First-principles data

crystal, symmetry, method, "theoretical smallest direct band-gap energy Eg,dir [eV]"
LuAgV2Te4, P21/m, DFT-HSE06, 1.75
Co2Si3Se3, R-3, DFT-HSE06, 1.60
InNaSb3As, Pnma, DFT-HSE06, 0.93
SnZnK2Te4, I-42m, DFT-HSE06, 1.60